Cr₃MnO₈ [Cm] was studied in DFT-r2SCAN, where its mean distance from the Cr site to its first shell of neighbours equals 1.872 Å.